formula, symmetry, system, functional, remark, result
MoW4Ta2, "Cm, No. 8", "Ta_W⁰ (site 1 of 4), cell size N_atoms = 28", PBEsol, -, N(E) within ~0.4 eV of E_F 0.467 states/eV per atom
stannite ZnCu2SiTe4, "I-42m, No. 121", "Ta_Cu, 1/10 substitution", PBEsol, "doubtful: the moment doesn't fit the electron count, so bands are partly filled on this k-mesh", net magnetic moment of the simulation cell (spin only) 1.188 μ_B; largest atomic spin magnetic moment 0.479 μ_B
AlCuW, "P3112, No. 151", -, EAM (force field), -, bulk modulus B 123 GPa
ordered Hf0.5Ti0.5GeO4, "Pm, No. 6", "S_O (site 1 of 8), 6.25% S doping", HSE06, -, calculated widest DOS gap near the Fermi level E_F 2.562 eV; calculated HOMO-LUMO gap 2.562 eV
tetragonal perovskite TiPbO3, -, -, RS-DDH, -, calculated E_g 3.20 eV
Y2BiSbO8, Cmmm, "(010) surface, 3.6 Å film", mTASK, -, valence band maximum below the vacuum level 5.87 eV
BiMg5(10-10) surface, "R32, No. 155", film thickness 6.4 Å, HSE06, doubtful, N(E) within ~0.2 eV of E_F 0.290 states/eV per atom
Ca2ScPt7P3, I-4m2, "neutral Pt-on-P antisite (4-fold site), 26-atom cell, from the pure elements", r2SCAN, -, defect formation enthalpy ΔH_f 3.02 eV